compound	system	functional	remark	peak cross-section of the O K-edge absorption (1st of 2 peaks) [Mb]	peak cross-section of the O K-edge absorption (2nd of 2 peaks) [Mb]
amorphous InGaZnO4	mean spectrum of 8 random O atoms, defect-free, quenched sample 2, 1 eV broadening, energy scale calibrated to ZnO's measured peak	r2SCAN with half a core hole	not checked against measurements; a learned potential made the glass	0.91	0.98